RPBE-D3//r2SCAN+rVV10 gives EtSH adsorbed on bare bixbyite In2O3(111) (coverage 0.56 per nm², reacted: split into C2H5S (on In) and H (on O), 1 S-H bond opened) (remark: not checked against measurements; other products may be lower) a reaction energy for chemisorption from the gas, with reaction at the surface (negative = exothermic) of -2.05 eV.

ωB97M-V//r2SCAN+rVV10 predicts that HfCp(NMe2)3 adsorbed on Si(100)-(2×1), with one F on each dimer atom (coverage 0.85 per nm², reacted: split into HfC9H17N2F (with F from the surface, unbound) and C2H6N (on Si), 1 Hf-N bond opened) (remark: not checked against measurements; other products may be lower) has a reaction energy for chemisorption from the gas, with reaction at the surface (negative = exothermic) of -1.92 eV.

HSE06-D3//r2SCAN+rVV10 predicts that SiH2Cl2 adsorbed on fluorinated wurtzite ZnO(10-10), with 11.9 F per nm² (coverage 0.75 per nm², reacted: split into SiH2FCl (with F from the surface, unbound) and Cl (on Zn), 1 Si-Cl bond opened) (remark: not checked against measurements; the surface is metastable, as it has a lower form; other products may be lower) has a reaction energy for chemisorption from the gas, with reaction at the surface (negative = exothermic) of -1.47 eV.

HSE06-D3//r2SCAN+rVV10 predicts that C2H4 adsorbed on amorphous SiO2 with 4.1 OH per nm² (coverage 0.69 per nm², reacted: 1 of its C on 1 Si, 1 of its C on 1 O, inserted into a surface bond, and in the surface 1 Si-O bond opened) (remark: the same calculation in r2SCAN+rVV10 missed its lab check; one small patch, and a learned potential made the glass; the surface is metastable, as it has a lower form; other products may be lower) has a reaction energy for chemisorption from the gas, with reaction at the surface (negative = exothermic) of -0.62 eV.

rev-vdW-DF2//r2SCAN+rVV10 predicts that GaMe3 adsorbed on Si0.5Ge0.5(100)-(2×1), with one H on each dimer atom (coverage 0.82 per nm², reacted: split into GaC2H6 (on Ge) and CH3 (on Si), 1 Ga-C bond opened) (remark: not checked against measurements; one random arrangement of the alloy; other products may be lower) has a reaction energy for chemisorption from the gas, with reaction at the surface (negative = exothermic) of -0.77 eV.

r2SCAN+rVV10 predicts that H₂Se on a clean germanium (100) surface, p(2×2) reconstruction with asymmetric (buckled) dimers (coverage 0.78 per nm², reacted: split into SeH (on Ge) and H (on Ge), 1 Se-H bond opened) (remark: this method missed its lab check; other products may be lower) has a reaction energy for chemisorption from the gas, with reaction at the surface (negative = exothermic) of -1.76 eV.

RPBE-D3//r2SCAN+rVV10 predicts that F₂ adsorbed at the a-Si₃N₄ surface with 4.3 nm⁻² NH₂ and 4.3 nm⁻² NH (coverage 0.86 per nm², reacted: split into 2 × F (on Si), 1 F-F bond opened) (remark: not checked against measurements; one small patch, and a learned potential made the glass; the surface is metastable, as it has a lower form) has a reaction energy for chemisorption from the gas, with reaction at the surface (negative = exothermic) of -5.04 eV.

RPBE-D3//r2SCAN+rVV10 predicts that SiCl4 adsorbed on hydroxylated tetragonal SrTiO3(001), SrO-ended, with 3.3 OH that bridge two Sr and 3.3 lattice OH per nm² (coverage 0.83 per nm², reacted: split into SiCl3 (on O and Sr) and Cl (on Sr), 1 Si-Cl bond opened) (remark: not checked against measurements; the real surface's reconstruction is left out; the surface is metastable, as it has a lower form; other products may be lower) has a reaction energy for chemisorption from the gas, with reaction at the surface (negative = exothermic) of -2.93 eV.

ωB97M-V//r2SCAN+rVV10 gives SiF₄(ads) on bare monoclinic-phase HfO₂(1̄11) (coverage 0.76 per nm², reacted: split into SiF3 (on Hf and O) and F (on Hf), 1 Si-F bond opened) (remark: not checked against measurements; other products may be lower) a reaction energy for chemisorption from the gas, with reaction at the surface (negative = exothermic) of -2.50 eV.

HSE06-D3//r2SCAN+rVV10 predicts that hexafluoroacetylacetone (enol) adsorbed on bare anatase TiO2(101) (coverage 0.86 per nm², reacted: split into C5HO2F6 (on Ti) and H (on O), 1 O-H bond opened) (remark: not checked against measurements; other products may be lower) has a reaction energy for chemisorption from the gas, with reaction at the surface (negative = exothermic) of -1.48 eV.

RPBE predicts that H₂Se on a (2×2)-O overlayer at hcp hollows on Ru(0001), θ_O = 1/4 ML (coverage 0.99 per nm², reacted: split into SeH (on Ru) and H (on Ru), 1 Se-H bond opened) (remark: not checked against measurements; other products may be lower) has a reaction energy for chemisorption from the gas, with reaction at the surface (negative = exothermic) of -1.16 eV.

rev-vdW-DF2 predicts that WCl₆ on clean Ir(111) (coverage 0.98 per nm², reacted: split into WCl5 (on Ir) and Cl (on Ir), 1 W-Cl bond opened) (remark: the same calculation in r2SCAN+rVV10 missed its lab check; other products may be lower) has a reaction energy for chemisorption from the gas, with reaction at the surface (negative = exothermic) of -3.57 eV.